{"formula": "hexagonal CaNi₄Ga₆", "sg": "P6̄m2, hexagonal", "xc": "OFR2", "heat of formation [eV/atom]": -0.4}
{"formula": "monoclinic Sb₆Te₃Se", "sg": "Pm, monoclinic", "xc": "r2SCAN meta-GGA", "V/N [Å3/atom]": 31}
{"formula": "Ba2Cu2O3", "case": "(100) film, about 13 Å thick (on the ordered crystal's own axes), with Sr for the outermost Ba", "xc": "HSE06 hybrid DFT", "E_vac − E_CBM [eV]": 1.7}
{"formula": "AlB2-type titanium diboride", "case": "(101̄1) face, thickness t = 6.1 Å", "xc": "HSE12s", "WF [eV]": 4.5, "experiment": "TiB2 (P6/mmm): work function 3.95 eV (Richardson constant 35 A/cm2/K2, thermionic emission)"}
{"formula": "hexagonal SrPd₆Si₄", "sg": "P6̄m2, hexagonal", "case": "Oᵢ⁰ defect, 33 atoms/cell", "xc": "HSEsol", "electronic DOS in a window of about ±0.4 eV centered on the Fermi energy [states/eV per atom]": 0.285}
{"formula": "rhombohedral MgCdI₄", "sg": "R3̄m, rhombohedral", "xc": "HSE06+D3(BJ)", "calculated maximum bandgap in the neighbourhood of the Fermi energy [eV]": 3.349, "calculated highest occupied to lowest unoccupied eigenvalue gap [eV]": 3.349}
{"formula": "γ-InSe", "sg": "R3m", "case": "Au substituting for In (site 2 of 2), 1 in 14", "xc": "GAM", "remark": "doubtful: it includes the strain energy of another functional's geometry", "energy of substitution [eV]": 1.5}
{"formula": "trigonal ZrTi₇O₄", "sg": "P3m1, trigonal", "xc": "r2SCAN meta-GGA", "V/N [Å3/atom]": 13}